Computed values

Task: estimate the r2SCAN+rVV10 result for the ligand transfer F* + AlCl(CH3)2 → CH3* + AlFCl(CH3), which hands CH3 to a top La atom (originally bonded to 9 F) on LaF3 (0001) surface (1.33 nm² cell).
Answer: length of the new C-La bond in the product 2.76 Å